Computed values

compound	space group	system	method	result
Rb2VF4	I4/mmm, #139	under biaxial strain of +1% in the (001) plane, other dimensions fixed	MACE-MPA-0+D3(BJ) (machine-learned potential)	largest normal-mode wavenumber at the simulation cell's Brillouin-zone center 448.4 cm⁻¹; E_strained − E_unstrained 1.275 meV atom⁻¹; average of the two in-plane principal stresses (tension taken as positive) 1.103 GPa
LaHfCu2	P4/mmm	-	PBEsol	bulk resistivity × MFP, basal plane 8.085 10⁻¹⁶ Ω m²; ρλ product along [001] 11.41 10⁻¹⁶ Ω m²
MoZn2Ga	P4/mmm, #123	-	vdW-DF2	formation enthalpy 0.12 eV/atom
WCu2Ag	P4/mmm, #123	-	PBEsol	⟨ρλ⟩ (orientational average) 9.344 10⁻¹⁶ Ω m²; bulk resistivity × MFP, basal plane 7.658 10⁻¹⁶ Ω m²; ρλ product along [001] 16.70 10⁻¹⁶ Ω m²; νH 0.346; polycrystalline longitudinal sound velocity 4.609 km/s; transverse elastic wave velocity in the polycrystal 2.235 km/s